compound & space group & system & theory & remark & result \\
\hline
amorphous In$_{2}$O$_{3}$ with one O atom replaced by Cl & - & mean over 4 sites with 3 In around the defect's anion, Fermi level at the conduction band minimum, against ½Cl2 and ½O2 & HSE06 & a learned potential made the glass; not checked against measurements; some sites trap no further electrons & defect formation energy, q = +1 1.02 eV \\
β-Si3N4(0001) with 6.0 NH2 and 6.0 NH per nm² & - & reaction N-H* + Ni(acac)2 → N-Ni(acac)* + Hacac (first ligand exchange), 1.50 nm² cell & RPBE//r2SCAN+rVV10 & r2SCAN+rVV10 missed its lab check on barriers; a spin crossing wasn't calculated & E$_{a}$ (relative to the adsorbed state) 1.63 eV; apparent activation energy (TS relative to the separated reactants) 2.41 eV; activation energy of the reverse reaction starting from the adsorbed products 0.46 eV \\
the second transition state in the aqueous cleavage of the Si-O bond of Si(CH3)(OH)2-OSiH3 (a cluster model of a low-k organosilicate) by OH⁻ & - & 1 further explicit water, etchant at 1 mol/L, associative path; at this point: Si-O breaks & ωB97M-V/SMD//B3LYP-D4 & - & Wiberg bond order (WBO) of the silicon–oxygen bond to the leaving group 0.25; IAO net charge q(Si) of the central atom 1.79 e; charge of the departing O atom in the intrinsic atomic orbital basis -1.05 e \\
4H-carborundum & - & complex of a boron substitutional on carbon and a carbon vacancy defect (BC–VC), both defects at cubic (k) sites of the C sublattice, net magnetic moment 0 μB when the charge is +1 and 1 μB when it is 0 & DD-r2SCAN & from an extrapolated curve; such barriers missed their lab check, and real ones can be far lower & ΔE$_{b}$ for electron capture, q = +1 (classical, from potential energy curves along the configuration coordinate) 0.50 eV \\
aqueous [Ti(NH$_{3}$)(OH)$_{4}$(H$_{2}$O)] complex & - & distorted octahedral singlet complex & ωB97M-V/SMD//B3LYP-D4 with no outer waters & - & ε$_{HOMO}$ -10.539 eV; lowest unoccupied molecular orbital (LUMO) energy (state may be diffuse) 0.623 eV; continuum solvation free energy ΔG$_{solv}$ -172.5 kJ mol⁻¹; dipole magnitude 13.33 D \\
α-AlF3(01-12) at its sixfold site & - & reaction AlI* + 2 F* → Al vacancy + AlF2I(g) at a top Al atom (originally bonded to 6 F), 1.92 nm² cell & rev-vdW-DF2//r2SCAN+rVV10 & not checked against measurements & energy change on desorption of the etch product 4.65 eV \\
MoF$_{5}$(ads) → MoF$_{4}$(ads) + F(ads) on Mo(110) at an Al precoverage of 14.3 nm⁻² & - & surface cell area 1.12 nm² & harmonic transition-state theory on optB88-vdW//rev-vdW-DF2 & the same calculation in rev-vdW-DF2 missed its lab check on clean surfaces' barriers; an adsorbed state may be short-lived; it may split as it lands; may be too fast, as any rise to the separated fragments isn't counted & log10 of the forward rate constant in s⁻¹ at 200 °C 12.4; log10 of the forward rate constant in s⁻¹ at 300 °C 12.5; log10 of the forward rate constant in s⁻¹ at 400 °C 12.5 \\
O vacancy decorated with 2 H atoms in the interfacial region of HfO$_{2}$ on Ge(001) & - & 0.4 Å inside the amorphous HfO$_{2}$ layer from interface 1, the top (001) Ge face & HSE06 & one site in one model; the passivant doesn't stay bonded at the defect; not checked against measurements & binding energy (positive if bound) relative to 2 separate atoms of interstitial H 1.4 Å into the amorphous HfO2 (Fermi level at the VBM of Ge) -0.37 eV; binding energy (positive if bound) relative to 2 separate atoms of interstitial H 1.4 Å into the amorphous HfO2 (Fermi level at mid-gap of Ge) -0.37 eV \\
amorphous solid Ru$_{30}$Al$_{45}$C$_{25}$ & - & quenched from the melt & PBEsol & some light atoms bonded to each other; not fully relaxed; a learned potential made the glass & typical C–C nearest-neighbor distance 1.89 angstrom; characteristic distance from C to its nearest Ru neighbour 2.01 angstrom; characteristic distance from C to its nearest Al neighbour 2.11 angstrom; typical Ru–Ru nearest-neighbor distance 2.80 angstrom; characteristic distance from Ru to its nearest Al neighbour 2.47 angstrom; typical Al–Al nearest-neighbor distance 2.70 angstrom \\
ferroelectric lithium metatantalate & R3c & copper interstitial defect (Cu$_{i}$) & HSE06 & a lower state may be missing; the guest may have taken a host atom's site; this method missed its lab check on levels & zero-phonon line (ZPL) for hole capture at q = +1 2.99 eV; relaxation energy for hole capture in charge state +1 1.31 eV; average phonon energy for hole capture in charge state +1 54 meV; Huang–Rhys factor S (lower bound, hole capture, q = +1) 24.1; classical energy barrier for hole capture by multiphonon emission at charge +1 0.55 eV; luminescence band maximum for radiative capture of a hole by the defect with charge +1 1.69 eV \\
amorphous In-Ga-Zn oxide (In:Ga:Zn = 1:1:2) & - & O atom (bonded to 1 In and 2 Ga; 3.51 Å from the defect) at an O vacancy (charge +2; the missing O was bonded to 1 Ga and 2 Zn; nearest metals Zn at 2.4 Å, Zn at 2.5 Å, Ga at 3.0 Å, Zn at 3.1 Å and Ga at 3.3 Å) & LAK on r2SCAN geometries & such values missed their lab check; a learned potential made the glass & ¹⁷O quadrupole coupling C_Q (eQV_zz/h) 5.06 MHz \\
reaction Ru(Me-amd)2(CO)2* → Ru(CH3NC(CH3)NCH2)(Me-amd)(CO)2* + H* on Ru(0001) & - & Me-amd: N,N'-dimethylacetamidinate & rev-vdW-DF2 & - & rigid-slab imaginary frequency at the first-order saddle point, given as a positive number 860 cm^-1; ZPE(TS) − ZPE(reactant state) -0.13 eV \\
zinc-blende ZnSe & F-43m & arsenic substitutional on selenium (AsSe), minimum-energy configuration at every charge state & HSE06 & the spin is unsure; not checked against measurements & defect level E(+1/0) − E$_{v}$, hydrostatic strain with ΔV/V₀ = -1.5% 0.225 eV; defect level E(+1/0) − E$_{v}$, hydrostatic strain with ΔV/V₀ = +1.5% 0.432 eV; E$_{v}$-referenced +1/0 charge-state transition energy at -2% biaxial strain in the (001) plane, most favourable orientation 0.272 eV; E$_{v}$-referenced +1/0 charge-state transition energy at +2% biaxial strain in the (001) plane, most favourable orientation 0.387 eV; ε(+1/0) − E$_{VBM}$ for the lowest-energy orientation under [110] uniaxial stress at -1% strain 0.301 eV; ε(+1/0) − E$_{VBM}$ for the lowest-energy orientation under [110] uniaxial stress at +1% strain 0.342 eV \\
alpha-gallium mononitride & - & complex of a manganese substitutional on gallium and a zinc substitutional on gallium (MnGa–ZnGa), charge 0, spin 3/2, about Cs symmetry, nucleus: Ga with 4 N at 1.94 to 1.98 Å, 3.18 Å from the atom with the most spin, mean of 2 alike & DD-PBE0 on HSE06 geometries & the isotropic part lacks core polarization & Fermi contact term for ⁶⁹Ga 12.2 MHz; b(⁶⁹Ga) (axial hf term, A∥ = a + 2b) 0.78 MHz \\
gaseous V(NtBu)H3 & - & name: (tert-butylimido)trihydridovanadium & PBE0-D3(BJ)//ωB97X-D3(BJ) & not checked against measurements; the double hybrid and the other functionals disagree & vertical ionisation energy (VIE) 9.83 eV \\
the reaction Ir(cyclo[CCH2CH2CHCHCH2CH2CH])(MeCp)* → Ir(MeCp)* + cyclo[CCH2CH2CHCHCH2CH2CH]* on Ir(111) precovered with 5.0 O per nm² & - & 1.61 nm² cell & harmonic transition-state theory on r2SCAN+rVV10//rev-vdW-DF2 & the same calculation in rev-vdW-DF2 missed its lab check on clean surfaces' barriers; an adsorbate's ring lies on the surface, and has nearly left its metal; only an estimate, as no saddle converged & log10 of the forward rate constant in s⁻¹ at 200 °C -8.9; log10 of the forward rate constant in s⁻¹ at 300 °C -5.0; log10 of the forward rate constant in s⁻¹ at 400 °C -2.3 \\